DFT results

With r2SCAN+rVV10, we obtain for SiH₄ adsorbed on the hydroxylated monoclinic ZrO₂ (1̄11) surface (4.5 bridging OH/nm²) (intact molecule, surface coverage 0.75 nm^-2) (remark: not checked against measurements; a bond of the surface opens) an adsorption energy, negative when adsorption is favourable of -0.84 eV.